When In2O3 (Ia-3) is measured, the band gap is 2.8 eV (indirect). Calculations on rhombohedral indium sesquioxide (R-3) with r2SCAN+D3(BJ)-ATM yield a calculated band-gap energy of 1.84 eV.
Calculations on a film, in (110) orientation, of BeGeN2 (thickness: approx. 7 Å, indexing: ordered cell) with hybrid DFT (HSE06) yield a calculated band-gap energy of 3.09 eV.
With rMS-RPBEl, we obtain for the tetragonal Ge2C (110) surface (I41/amd) (film 14.7 angstroms in thickness) a calculated band-gap energy of 0.00 eV.
Calculations on the tetragonal Ta2Pd3 (110) surface (I4/mmm) (film 6.0 angstroms in thickness) with HSEsol yield a calculated band-gap energy of 0.00 eV.
Calculations on TiRh2Ni (P4/mmm) with BEEF-vdW yield a calculated band-gap energy of 0.00 eV.
Calculations on a film, in (001) orientation, of LaBiO4 (~10 Å thick, indexed on the ordered crystal's axes, outermost O replaced by Se) with hybrid DFT (HSE06) yield a calculated band-gap energy of 0.94 eV.
In experiments on bulk CdS (phase not stated), the band gap is 2.4 eV (bulk macrocrystals). With HSEsol, we obtain for the rhombohedral cadmium(II) sulfide (11-20) surface (R3m) (film 8.2 angstroms in thickness) a calculated band-gap energy of 2.65 eV.
With r2SCAN+SOC, we obtain for cubic CuSn2 (Fm-3m) a calculated band-gap energy of 0.00 eV.
Calculations on the monoclinic Co2Pt5Ni3 (100) surface (C2/m) (film 4.1 angstroms in thickness) with DFT (r2SCAN) yield a calculated band-gap energy of 0.00 eV.
With HSE12s, we obtain for tetragonal CdSn4Te5 (I4) a calculated band-gap energy of 0.00 eV.
Calculations on rhombohedral TaMoN (R3m) with hybrid DFT (HSE06) yield a calculated band-gap energy of 0.00 eV.
Calculations on monoclinic ordered Si0.5Ge0.25Sn0.25 (P2/m) with HSEsol yield a calculated band-gap energy of 0.17 eV.